Computed values

[r²SCAN] CoSi2 [Fm-3m, No. 225], cleavage fracture on a (111) plane decorated with Si_Co substitutional defects, fluorite-type, coverage 2.05 Si atoms per square nanometre (1 in 4 2D primitive cells), no net cell charge, fracture plane between layers 1.53 Å apart, Si terminating both halves (remark: not checked against measurements): change in relaxed work of separation per Si atom (bulk-to-surface segregation energy, negative if embrittling) = -0.91 eV, relaxed (W_sep − W_sep,pure)/W_sep,pure = -8.9 %, relaxed cleavage energy (sum over both faces) = 3.06 J/m²